Computed values

BP (space group F-43m) doped with O to 1.3×10²¹ cm⁻³ (3.12% substitution of P), non-SOC calculation, ordered array of charge-neutral dopants, undoped r2SCAN cell parameters, dopant point group 3m / LAK on r2SCAN geometries (remark: not checked against measurements) / projection of the CBM state onto O 1.8 % / exchange splitting of the conduction band minimum (minority minus majority spin) -0.107 eV